Computed values

PBEsol on r2SCAN+rVV10 geometries predicts that the 6-cation-layer brookite TiO2(111) slab in vacuum (Miller indices referred to a 9.2 × 5.4 × 5.1 Å cell, clean surface) (remark: not checked against measurements; these methods wrongly put other TiO2 phases below rutile) has a formation energy from the bulk rutile polymorph (P42/mnm) of 129.3 meV per cation and a bulk energy of the corresponding polymorph with respect to rutile (P42/mnm) of -41.9 meV per cation.